Calculated properties

Crystal	Space group	Functional	Mean atomic volume [Å3/atom]
Ra3VO5	I4/mcm	r2SCAN+U	18.9
TiRuPtZn	#216	r²SCAN	14.2
Zr3AlB4	#47	r²SCAN	12.4
Cs2RbVBr6	Fm-3m	r2SCAN+U+rVV10	37.0